DFT results

| crystal | symmetry | method | theoretical electronic band gap [eV] |
|---|---|---|---|
| NH4Cl | P-43m | HSE06 | 6.5 |
| Zr₃TiAg₂Cu₂ | I4mm, #107 | PBEsol | 0.0 |
| InGaNAs | Pm, #6 | HISS | 0.0 |
| YBiO₂S | P3m1, #156 | HSE06 | 3.3 |